DFT results

When Zn3Ga2Ge3N8 (P-4, #81) is calculated with DSH, the calculated widest band gap in the vicinity of the Fermi level is 3.171 eV and the calculated gap between the highest occupied and lowest unoccupied levels is 3.171 eV.

When As substituting for S (site 2 of 5) in Pb8S5Se3 (Pm) (1 in 10) is calculated with HSE06, the calculated widest band gap in the vicinity of the Fermi level is 0.476 eV and the calculated gap between the highest occupied and lowest unoccupied levels is 0.000 eV.

We ran HSE06 on a neutral S-on-In antisite (next to 1 Ga and 3 Se) in a sheet of In3GaSe3S (32-atom cell) and found that its calculated widest band gap in the vicinity of the Fermi level is 1.091 eV, its calculated gap between the highest occupied and lowest unoccupied levels is 1.091 eV, its total magnetic moment per cell is 1 Bohr magnetons and its maximum local spin moment is 0.529 Bohr magnetons.

When Ga0.6Al0.4As (alloy, F-43m) is measured, the band gap is 1.92 eV (film, 296 K, band-edge photoluminescence peak energy, composition by AES). We ran TASK on ordered Ga0.6Al0.4As (Cm, #8) and found that its calculated widest band gap in the vicinity of the Fermi level is 1.858 eV and its calculated gap between the highest occupied and lowest unoccupied levels is 1.858 eV.